First-principles data

formula; case; theory; remark; result
Zr-N scission by HCl at an oxidized Zr nitride surface (aqueous, cluster model ZrF3-NH2); with 3 extra waters treated explicitly, 1 mol L⁻¹ preassembled etchant, metal first coordinates the incoming group; PBE0-D3(BJ)/SMD//B3LYP-D4; "this method missed its lab check; includes the metal's uptake of water; the metal may hold too few waters"; "Gibbs energy of the reactant complex relative to the separated reactants (25 °C) -145.5 kJ/mol; Gibbs energy of the first transition state relative to the separated reactants (Zr-Cl forms, 25 °C) -110.1 kJ/mol; Gibbs energy of the intermediate relative to the separated reactants (with the bond whole and a new group other than water on the metal, 25 °C) -148.6 kJ/mol; Gibbs energy of the second transition state relative to the separated reactants (Zr-N breaks and H transfer, 25 °C) -101.7 kJ/mol; Gibbs energy of the product complex relative to the separated reactants (25 °C) -159.4 kJ/mol"
aqueous cleavage of the Si-O bond of Si-OH at a corner of the cube Si8O12, whose other corners bear H (a cluster model of SiO2) by acid hydrolysis with H3O⁺; associative pathway, 3 additional explicit waters, etchant concentration 1 mol/L; r²SCAN-D4/SMD//B3LYP-D4; "this method missed its lab check; probably too high, as the hydronium must stay beside the bond"; "Gibbs energy of the reactant complex relative to the separated reactants (25 °C) 31.2 kJ/mol; Gibbs energy of the first transition state relative to the separated reactants (Si-O forms and 2 H transfers, 25 °C) 85.1 kJ/mol; Gibbs energy of the intermediate relative to the separated reactants (adduct, 25 °C) 79.4 kJ/mol; Gibbs energy of the second transition state relative to the separated reactants (Si-O breaks and 2 H transfers, 25 °C) 89.3 kJ/mol; Gibbs energy of the product complex relative to the separated reactants (25 °C) 32.7 kJ/mol"